DFT results

We ran PET-OMat-S (machine-learned potential) on ZrTaSi2 (space group Pmc21) and found that its shear modulus (VRH average) is 100.4 GPa, its VRH Young's modulus is 250.9 GPa and its maximum zone-centre vibrational frequency of the computational cell is 421.3 cm-1. When tetragonal FeCo2Ni (space group P4mm) is calculated with SevenNet-0 (machine-learned potential), the shear modulus (VRH average) is 68.26 GPa, the VRH Young's modulus is 181.1 GPa, the elastic stiffness coefficient c11 is 263.8 GPa, the elastic stiffness coefficient c12 is 78.74 GPa, the elastic stiffness coefficient c13 is 160.9 GPa and the elastic stiffness coefficient c33 is 267.6 GPa. We ran PET-MAD-S 1.6 (machine-learned potential) on orthorhombic Ti3Mo5N8 (space group Pmm2) and found that its shear modulus (VRH average) is 171.5 GPa, its VRH Young's modulus is 416.4 GPa, its Poisson's ratio from the Hill-averaged bulk and shear moduli is 0.214, its polycrystalline longitudinal elastic wave velocity v_l is 7.832 km s⁻¹, its transverse wave speed c_T in a polycrystalline solid is 4.724 km s⁻¹ and its Debye temperature from elastic constants is 723.4 K. We ran MACE-MPA-0 (machine-learned potential) on cubic MgIn3 (space group Pm-3m) and found that its shear modulus (VRH average) is 9.09 GPa, its VRH Young's modulus is 25.19 GPa, its elastic stiffness coefficient c11 is 47.70 GPa, its elastic stiffness coefficient c12 is 31.04 GPa, its elastic stiffness coefficient c44 is 9.64 GPa and its Poisson's ratio from the Hill-averaged bulk and shear moduli is 0.385. We ran SevenNet-l3i5+D3(BJ) (machine-learned potential) on rhombohedral BaSrOS (space group R3m) and found that its shear modulus (VRH average) is 30.76 GPa, its VRH Young's modulus is 78.27 GPa, its elastic stiffness coefficient c11 is 89.93 GPa, its elastic stiffness coefficient c12 is 41.72 GPa, its elastic stiffness coefficient c13 is 38.57 GPa and its elastic stiffness coefficient c33 is 97.60 GPa. We ran MACE-MPA-0 (machine-learned potential) on Li2NaPb (space group Fm-3m) and found that its shear modulus (VRH average) is 19.70 GPa, its VRH Young's modulus is 48.10 GPa, its elastic stiffness coefficient c11 is 47.03 GPa, its elastic stiffness coefficient c12 is 19.59 GPa, its elastic stiffness coefficient c44 is 25.10 GPa and its Poisson's ratio from the Hill-averaged bulk and shear moduli is 0.221. We ran SevenNet-l3i5 (machine-learned potential) on trigonal CdZn5STe5 (space group P3m1) and found that its shear modulus (VRH average) is 16.25 GPa, its VRH Young's modulus is 43.27 GPa, its elastic stiffness coefficient c11 is 62.85 GPa, its elastic stiffness coefficient c12 is 35.46 GPa, its elastic stiffness coefficient c13 is 26.78 GPa and its elastic stiffness coefficient c33 is 81.69 GPa. When FeSi-type RuSi is calculated with PBE, the shear modulus (VRH average) is 100.4 GPa, the VRH Young's modulus is 259.5 GPa, the elastic stiffness coefficient c11 is 293.3 GPa, the elastic stiffness coefficient c12 is 164.9 GPa and the elastic stiffness coefficient c44 is 135.6 GPa.